SevenNet-0 (machine-learned potential) predicts that orthorhombic ScMg2TaO6 (Pmm2) has a minimum optical phonon frequency ω_min at the Γ point (imaginary modes negative) of -139.4 cm⁻¹.